Calculated properties

When orthorhombic CuGeP₂ [Ama2] is calculated with SevenNet-0 (machine-learned potential), the volume per atom is 19.3 Å3/atom.
We ran HSE06+D3 on monoclinic C₄H₄N₈ [P2₁/c] (under 0.5 GPa) and found that its CBM effective mass is 1.63 mₑ.
When orthorhombic TlPbIBr₂ [Cmc2₁] is calculated with AM05 (remark: doubtful), the directional harmonic mean hole mass ⟨1/m_h*⟩⁻¹ is 0.885 mₑ.
We ran HSE06 on CdMg3Se2Te2 [R3m] and found that its calculated band gap is 2.11 eV.
When monoclinic C₈H₄N₂ [P2₁/c] (under 1.5 GPa) is calculated with GW (G0W0 from r2SCAN), the calculated band gap is 5.43 eV.
We ran rSCAN on BaScAuSe3 [P21/m] and found that its calculated band gap is 0.39 eV.
We ran PBEsol on hexagonal Sr₂PtCu [P6₃/mmc] (+3% biaxial strain parallel to (0001)) and found that its calculated band gap is 0.00 eV.
When tetragonal Fe₂CrCSn [P4/mmm] (+2% biaxial strain parallel to (001)) is calculated with rVV10, the net magnetization is 0.80 μB per atom.
We ran r2SCAN+D4 on monoclinic C₅H₅FAtN [P2₁/m] and found that its softest optical mode frequency at q = 0 (negative if unstable) is 21.06 1/cm, its average high-frequency dielectric constant is 3.238 and its orientationally averaged refractive index in the long-wavelength limit is 1.800.
We ran SevenNet-l3i5 (machine-learned potential) on hexagonal Ti₄C₂TeSe [P6̄m2] and found that its C44 is 44.63 GPa, its Poisson's ratio from the Hill-averaged bulk and shear moduli is 0.337, its longitudinal wave speed c_L in a polycrystal is 5.858 km/s, its polycrystalline transverse sound velocity is 2.903 km/s and its Θ_D (elastic) is 397.1 K.
When orthorhombic ZrO₂ [Pca2₁] (applied [010]–[100] shear of +4.5%) is calculated with mBEEF (remark: doubtful), the CBM effective mass is 1.97 mₑ.
When Co2Ni7 [P-31m] is calculated with PET-OMat-S (machine-learned potential), the C44 is 84.03 GPa, the Poisson's ratio from the Hill-averaged bulk and shear moduli is 0.283, the longitudinal wave speed c_L in a polycrystal is 5.966 km/s, the polycrystalline transverse sound velocity is 3.284 km/s and the Θ_D (elastic) is 493.5 K.